Relaxed structures from a DFT study of one He atom on free-standing monolayer h-BN with a divacancy

They can include metastable forms, forms that only their symmetry keeps from distorting, and reference structures, such as a clean host or a free molecule. Many lattices were held, and may come from another functional. Learned potentials proposed many of the starting structures, and made any amorphous part.

A sheet (35 B, 1 He and 35 N atoms), relaxed in r2SCAN+rVV10:
71
Lattice="14.9898 0 0 -7.4949 12.9816 0 0 0 14" pbc="T T F"
B 1.813 0.075 5.41
B 4.38 0.319 5.414
B 6.871 0.358 5.418
B 9.36 0.394 5.42
B 11.847 0.476 5.419
N -0.878 1.57 5.416
N 1.756 1.56 5.412
N 4.32 1.757 5.414
N 6.82 1.806 5.419
N 9.296 1.836 5.422
N 11.733 1.88 5.421
B 0.479 2.238 5.415
B 3.023 2.395 5.413
B 5.563 2.514 5.416
B 13.006 2.484 5.419
B 8.053 2.551 5.421
B 10.514 2.584 5.422
N 0.545 3.777 5.416
N -1.917 3.93 5.42
N 3.059 3.869 5.413
N 5.57 3.965 5.416
N 8.063 4 5.421
N 10.553 4.013 5.423
B -0.647 4.6 5.418
B 1.807 4.572 5.415
B 4.314 4.662 5.414
B 6.818 4.718 5.418
B 9.312 4.732 5.422
B 11.833 4.679 5.422
N -3.123 6.118 5.421
N -0.61 6.063 5.419
N 1.869 6.062 5.416
N 4.363 6.136 5.414
N 6.847 6.175 5.416
N 9.341 6.172 5.42
B -1.85 6.806 5.42
B 0.639 6.805 5.417
B 3.122 6.852 5.415
B 5.615 6.915 5.414
B 8.099 6.907 5.417
B 10.62 6.852 5.42
N -4.34 8.289 5.418
N -1.824 8.252 5.419
N 0.674 8.266 5.418
N 3.18 8.333 5.416
N 5.673 8.398 5.414
N 8.133 8.363 5.415
B -3.068 8.973 5.418
B -0.573 8.986 5.418
B 1.921 9.026 5.417
B 9.408 9.029 5.415
B 4.439 9.131 5.415
B 6.932 9.166 5.414
N -3.041 10.41 5.416
N -0.563 10.435 5.418
N -5.539 10.461 5.411
N 1.94 10.478 5.418
N 4.497 10.621 5.415
N 7.022 10.681 5.413
B -4.27 11.12 5.412
B -1.81 11.152 5.417
B 0.676 11.181 5.419
B 3.188 11.243 5.417
B 5.796 11.448 5.415
B 8.337 11.374 5.411
N -4.334 12.548 5.41
N -1.853 12.596 5.416
N 0.635 12.628 5.419
N 3.134 12.677 5.419
N 5.696 12.958 5.416
He -5.636 11.903 8.59

A sheet (35 B, 1 He and 35 N atoms), relaxed in r2SCAN+rVV10:
71
Lattice="14.9898 0 0 -7.4949 12.9816 0 0 0 14" pbc="T T F"
B 1.814 0.074 5.505
B 4.38 0.319 5.506
B 6.871 0.358 5.513
B 9.36 0.394 5.524
B 11.847 0.476 5.527
N -0.878 1.569 5.518
N 1.757 1.56 5.509
N 4.32 1.756 5.507
N 6.821 1.806 5.514
N 9.296 1.836 5.527
N 11.734 1.88 5.536
B 0.48 2.238 5.513
B 3.023 2.394 5.508
B 5.563 2.514 5.51
B 13.006 2.483 5.527
B 8.053 2.55 5.52
B 10.514 2.584 5.532
N 0.546 3.776 5.515
N -1.916 3.929 5.524
N 3.059 3.869 5.509
N 5.571 3.964 5.51
N 8.063 3.999 5.517
N 10.553 4.013 5.527
B -0.647 4.599 5.518
B 1.808 4.571 5.512
B 4.314 4.661 5.509
B 6.818 4.718 5.512
B 9.313 4.732 5.519
B 11.834 4.678 5.524
N -3.123 6.118 5.517
N -0.609 6.062 5.516
N 1.869 6.061 5.513
N 4.364 6.135 5.51
N 6.847 6.175 5.509
N 9.341 6.172 5.514
B -1.849 6.805 5.515
B 0.64 6.805 5.514
B 3.123 6.851 5.512
B 5.615 6.915 5.509
B 8.1 6.907 5.51
B 10.621 6.852 5.513
N -4.34 8.288 5.507
N -1.823 8.251 5.511
N 0.674 8.265 5.514
N 3.18 8.332 5.513
N 5.674 8.398 5.509
N 8.134 8.362 5.507
B -3.067 8.973 5.507
B -0.573 8.985 5.512
B 1.922 9.025 5.514
B 9.409 9.029 5.505
B 4.44 9.13 5.512
B 6.933 9.166 5.508
N -3.041 10.41 5.504
N -0.563 10.435 5.511
N -5.538 10.461 5.503
N 1.94 10.478 5.516
N 4.497 10.621 5.514
N 7.022 10.68 5.508
B -4.27 11.119 5.503
B -1.81 11.151 5.508
B 0.677 11.18 5.515
B 3.188 11.242 5.518
B 5.797 11.447 5.513
B 8.337 11.373 5.505
N -4.334 12.547 5.503
N -1.853 12.596 5.508
N 0.635 12.627 5.518
N 3.134 12.676 5.524
N 5.697 12.957 5.517
He 14.777 0.06 8.497

A sheet (35 B, 1 He and 35 N atoms), relaxed in r2SCAN+rVV10:
71
Lattice="14.9898 0 0 -7.4949 12.9816 0 0 0 14" pbc="T T F"
He 14.577 0.369 5.488
B 1.814 0.075 8.487
B 4.38 0.319 8.486
B 6.872 0.358 8.493
B 9.36 0.394 8.502
B 11.847 0.476 8.506
N -0.876 1.572 8.502
N 1.757 1.56 8.489
N 4.321 1.756 8.487
N 6.821 1.806 8.494
N 9.297 1.836 8.505
N 11.734 1.88 8.512
B 0.481 2.239 8.496
B 3.024 2.395 8.489
B 5.564 2.514 8.49
B 13.007 2.484 8.507
B 8.054 2.55 8.498
B 10.515 2.584 8.508
N 0.546 3.777 8.497
N -1.916 3.929 8.506
N 3.06 3.869 8.49
N 5.571 3.964 8.49
N 8.063 3.999 8.497
N 10.554 4.013 8.506
B -0.646 4.6 8.501
B 1.809 4.572 8.494
B 4.315 4.661 8.49
B 6.819 4.718 8.492
B 9.313 4.732 8.5
B 11.834 4.678 8.505
N -3.123 6.118 8.5
N -0.609 6.063 8.499
N 1.869 6.061 8.495
N 4.364 6.135 8.491
N 6.847 6.174 8.49
N 9.342 6.172 8.495
B -1.849 6.806 8.498
B 0.64 6.805 8.497
B 3.123 6.851 8.493
B 5.616 6.914 8.49
B 8.1 6.907 8.491
B 10.621 6.852 8.496
N -4.34 8.288 8.491
N -1.823 8.251 8.494
N 0.674 8.265 8.496
N 3.18 8.332 8.495
N 5.674 8.397 8.49
N 8.134 8.362 8.489
B -3.067 8.973 8.49
B -0.573 8.985 8.494
B 1.922 9.025 8.496
B 9.409 9.029 8.488
B 4.44 9.13 8.494
B 6.933 9.165 8.489
N -3.041 10.41 8.487
N -0.563 10.435 8.493
N -5.538 10.461 8.485
N 1.94 10.478 8.497
N 4.497 10.62 8.496
N 7.022 10.679 8.49
B -4.27 11.12 8.485
B -1.81 11.151 8.489
B 0.677 11.18 8.496
B 3.188 11.242 8.499
B 5.797 11.446 8.495
B 8.337 11.373 8.487
N -4.334 12.547 8.484
N -1.853 12.596 8.489
N 0.635 12.627 8.497
N 3.134 12.676 8.503
N 5.696 12.955 8.5
